Computed values

According to r²SCAN, monoclinic Zr3AsSe3 (space group Cm, #8) has a spin polarisation of the current, negative for the minority spin of 0.0 %, a lowest plasma frequency of any direction of 2.11 eV, a highest plasma frequency of any direction of 2.93 eV, a resistivity times mean free path of 28.4 10⁻¹⁶ Ω m², a resistivity times mean free path, along the best axis of 24.2 10⁻¹⁶ Ω m² and a resistivity times mean free path, along the worst axis of 42.8 10⁻¹⁶ Ω m².

At the r²SCAN level, tetragonal TiCsF5 (space group P4/m, #83) shows a volume of 19 Å³/atom.

At the r²SCAN level, Y2Pt (space group Pnma) shows a spin polarisation of the current, negative for the minority spin of 0.0 %, a lowest plasma frequency of any direction of 1.76 eV, a highest plasma frequency of any direction of 3.00 eV, a resistivity times mean free path of 21.8 10⁻¹⁶ Ω m², a resistivity times mean free path, along the best axis of 14.8 10⁻¹⁶ Ω m² and a resistivity times mean free path, along the worst axis of 37.8 10⁻¹⁶ Ω m².

At the r²SCAN level, tetragonal Hg2Na3 (space group P4_2/mnm, #136) shows a formation energy of -0.2 eV/atom. Measurements on Hg2Na3 (P42/mnm) find a formation enthalpy of -21.9 kcal/mol, or -0.19 eV/atom (298 K).

According to PBEsol, tetragonal Ga5TlHg2Ac2 (space group P-4m2, #115) has a density of 10.16 g/cm³ and a states at Fermi level of 0.15 per eV per atom.

According to r²SCAN, monoclinic Ga2CaSiO6 (space group C2, #5) has a mean electron effective mass of 0.39 m_e.

At the r²SCAN level, perovskite sodium zinc fluoride shows a calculated least direct gap of 4.64 eV.

At the r²SCAN+rVV10 level, triclinic Rb2AtI6Br (space group P1, #1) (remark: without LO-TO splitting) shows a highest zone-center phonon frequency of 171 cm-1.